{"compound": "polar orthorhombic (Pca21) HfO2 with Se on 6.25% of the anion sites", "system": "zero stress, Hf32O60Se4 supercell, homogeneous switching via Pbcm with O atoms crossing the cation planes", "method": "r²SCAN+rVV10", "remark": "not checked against measurements", "ΔE_sw (switching barrier) [meV per formula unit]": 80.3, "energy difference between the reversed and initial states at fixed dopant positions [meV per formula unit]": 0.1, "P_s = ΔP/2 along the c axis [μC cm⁻²]": 50.4}
{"compound": "polar orthorhombic (Pca21) HfO2 with Si on 6.25% of the cation sites", "system": "(111) film at +2% biaxial strain, one quasi-random Hf30Si2O64 cell, lowest unconstrained path found for polarization reversal in 32 formula units", "method": "r²SCAN+rVV10", "remark": "not checked against measurements; the polar phase is strongly distorted; the path passes a structure below both polar states", "ΔE_sw (switching barrier) [meV per formula unit]": 4.8}
{"compound": "Pca2₁ HfO2", "system": "(001) film, -3% biaxial strain, homogeneous switching with exchange of the polar and spacer layers", "method": "r²SCAN+rVV10", "remark": "not checked against measurements", "ΔE_sw (switching barrier) [meV per formula unit]": 93.1, "P_s = ΔP/2 along the c axis [μC cm⁻²]": 63.7}
{"compound": "HfO2:(Sc,F) in the polar Pca2₁ phase, 12.5% cation-site Sc and 6.25% anion-site F", "system": "0 GPa, one Hf28Sc4O60F4 quasirandom supercell, spatially uniform +P to −P switching, tetragonal pathway", "method": "r²SCAN+rVV10", "remark": "not checked against measurements; the tetragonal structure is distorted", "ΔE_sw (switching barrier) [meV per formula unit]": 86.6, "energy difference between the reversed and initial states at fixed dopant positions [meV per formula unit]": 4.6, "P_s = ΔP/2 along the c axis [μC cm⁻²]": 49.3}
{"compound": "B-substituted polar orthorhombic HfO2 with B on 6.25% of cation sites and 1.56% of the O sites vacant to compensate it", "system": "zero pressure, single Hf30B2O63 SQS realization, uniform (no nucleation or domain walls) switching via Pbcm with through-plane O displacement past the cations", "method": "DFT-PBEsol", "remark": "not checked against measurements", "ΔE_sw (switching barrier) [meV per formula unit]": 216.8, "energy difference between the reversed and initial states at fixed dopant positions [meV per formula unit]": 18.5, "P_s = ΔP/2 along the c axis [μC cm⁻²]": 72.6}
{"compound": "wurtzite AlN containing 16.7 at.% yttrium relative to total cations", "system": "-3% biaxially strained (0001) film, disorder represented by a single Al40Y8N48 SQS, concerted polarization flip through the flat-layered hexagonal structure", "method": "HSE06 on r²SCAN+rVV10 geometries", "remark": "not checked against measurements", "ΔE_sw (switching barrier) [meV per formula unit]": 565.0}
{"compound": "wurtzite AlN containing 8.33 at.% lutetium relative to total cations", "system": "(0001) film biaxially strained by +1%, one Al44Lu4N48 SQS, P reversal in 48 f.u., lowest path found, path unconstrained", "method": "r²SCAN+rVV10", "remark": "not checked against measurements", "ΔE_sw (switching barrier) [meV per formula unit]": 77.0}
{"compound": "Mg and Sn co-doped wurtzite AlN (4.17% and 4.17% of cation sites, respectively)", "system": "0 GPa, one Al44Mg2Sn2N48 quasirandom supercell, lowest of the unconstrained ferroelectric switching paths found, 48 formula units", "method": "DFT (LDA)", "remark": "not checked against measurements", "ΔE_sw (switching barrier) [meV per formula unit]": 88.4}
{"compound": "wurtzite Ga0.75Sc0.25N containing 4.17 at.% gadolinium relative to total cations", "system": "0 GPa, one Ga34Sc12Gd2N48 quasirandom supercell, spatially uniform +P to −P switching through P6_3/mmc", "method": "HSE06 on r²SCAN+rVV10 geometries", "remark": "not checked against measurements", "ΔE_sw (switching barrier) [meV per formula unit]": 257.3}
{"compound": "Ti-alloyed polar Pca2₁ ZrO2 with Ti on 6.25% of cation sites", "system": "(001) film biaxially strained by +1%, one Zr30Ti2O64 SQS, P reversal in 32 f.u., lowest path found, path unconstrained", "method": "DFT (LDA)", "remark": "not checked against measurements; the path passes a structure below both polar states", "ΔE_sw (switching barrier) [meV per formula unit]": 22.6}
{"compound": "Ga,Sc-codoped polar orthorhombic (Pca2_1) ZrO2 with Ga on 6.25% and Sc on 6.25% of the cation sites and compensating vacancies on 3.12% of the O sites", "system": "σ = 0, one Zr28Ga2Sc2O62 SQS supercell, coherent polarization reversal with polar/spacer layer exchange", "method": "HSE06 on r²SCAN+rVV10 geometries", "remark": "not checked against measurements; the polar phase is strongly distorted", "ΔE_sw (switching barrier) [meV per formula unit]": 47.8}
{"compound": "wurtzite AlN containing 16.7 at.% boron relative to total cations", "system": "+2% biaxially strained (0001) film, disorder represented by a single Al40B8N48 SQS, concerted polarization flip through the flat-layered hexagonal structure", "method": "HSE06 on r²SCAN+rVV10 geometries", "remark": "not checked against measurements", "ΔE_sw (switching barrier) [meV per formula unit]": 289.4}
{"compound": "polar orthorhombic (Pca21) HfO2 with Si on 6.25% of the cation sites", "system": "stress-free, one quasi-random Hf30Si2O64 cell, uniform polarization reversal with oxygen crossing the cation planes, through Pbcm", "method": "DFT-PBEsol", "remark": "not checked against measurements", "ΔE_sw (switching barrier) [meV per formula unit]": 192.0, "energy difference between the reversed and initial states at fixed dopant positions [meV per formula unit]": 0.1, "P_s = ΔP/2 along the c axis [μC cm⁻²]": 80.2}
{"compound": "Ca and Si co-doped wurtzite AlN (8.33% and 8.33% of cation sites, respectively)", "system": "(0001) film biaxially strained by 0%, one Al40Ca4Si4N48 SQS, P reversal in 48 f.u., lowest path found, path unconstrained", "method": "DFT-PBEsol", "remark": "not checked against measurements", "ΔE_sw (switching barrier) [meV per formula unit]": 76.6}
{"compound": "Gd-substituted polar orthorhombic ZrO2 with Gd on 6.25% of cation sites and 1.56% of the O sites vacant to compensate it", "system": "(001) film biaxially strained by -2%, one Zr30Gd2O63 SQS, P reversal in 32 f.u., lowest path found, path unconstrained", "method": "r²SCAN+rVV10", "remark": "not checked against measurements", "ΔE_sw (switching barrier) [meV per formula unit]": 20.1}
{"compound": "Mg and Ti co-doped wurtzite AlN (8.33% and 8.33% of cation sites, respectively)", "system": "(0001) film biaxially strained by 0%, one Al40Mg4Ti4N48 SQS, P reversal in 48 f.u., lowest path found, path unconstrained", "method": "DFT (LDA)", "remark": "not checked against measurements", "ΔE_sw (switching barrier) [meV per formula unit]": 80.4}